According to HLE16, MgSnN2 (I-42d) has a direction-averaged hole mass mh (harmonic mean) of 0.595 mₑ.

At the PET-OMAD-S+D3(BJ) (machine-learned potential) level, HgHI (P1) shows a compression modulus of 13 GPa.

According to mBEEF, Cu2InAlS4 (I-42m) (-1.5% uniaxial strain along [001]) has a strain energy of 1.153 meV atom⁻¹ and a longitudinal stress in uniaxial tension (+) or compression (−) of -0.835 GPa.

According to SevenNet-0 (machine-learned potential), CaCuTeF (P4/nmm) has a C11 of 92.28 GPa, a C12 of 33.58 GPa, a C13 of 42.42 GPa, a C33 of 79.27 GPa and a C44 of -30.15 GPa.